Compound; Symmetry; Method; Energy of mixing from NbReSe4 and NbWSe4 in the Pm structure [meV/atom]
Nb2ReWSe8; Cm; r2SCAN+D3(BJ); -4.312